Simulation summary

| Formula | Space group | Case | Method | Remark | Result |
|---|---|---|---|---|---|
| BeS₂Zn (110) | I4̄2d | 5.4 Å slab | DFT-r2SCAN | - | surface energy 0.64 J/m2 |
| In2Ga5Sb7 | Cm | - | DFT-PBEsol | - | shear modulus (Hill average) 26.57 GPa; Young's modulus (Hill average) 67.38 GPa; Poisson's ratio (Hill average) 0.268; Vickers hardness (empirical estimate) 4.011 GPa |
| Sc3CoRh2Pt6 | C2/m | - | MACE-MPA-0 (machine-learned potential) | - | transverse speed of sound in a polycrystal 2.488 km/s; elastic Debye temperature 330.6 K |
| Co₄Hf₂Si₄Zr | Immm | neutral Si antisite on the Co site, 33-atom supercell, referenced to the pure elements | SOGGA | doubtful: it includes the strain energy of another functional's geometry | formation energy 0.25 eV |
| epsilon1-Cu₃Ge (100) | Pmmn | 10.4 Å slab | WC | doubtful: it includes the strain energy of another functional's geometry | surface energy 1.17 J/m2 |
| Cl₂INa | P6₃/mmc | - | PET-MAD-S 1.6 (machine-learned potential) | without LO-TO splitting | highest zone-center phonon 281 cm-1 |
| Pd3Nb6S17Br | Cm | - | vdW-DF3-opt2 | - | density of states within about 0.4 eV of the Fermi level 0.189 states/eV per atom |
| AlCu₂Ni₃ | P3̄m1 | - | EAM (force field) | - | bulk modulus 99 GPa |